SiO2 on Si(001) under 1.5% biaxial tension, Si atom (bonded to 2 O at 1.65 Å and 2 Si at 2.31 to 2.37 Å; 0.6 Å into the amorphous SiO2 from the interface) in a stack by r²SCAN ΔSCF on HSE06 geometries (remark: atoms' shifts narrowly missed their lab check; one small model of the interface; the frozen core made Si's shifts 12% too large in test molecules; includes this model's interface dipole) → ΔBE(Si 2p) vs. the mean in the Si interior 1.79 eV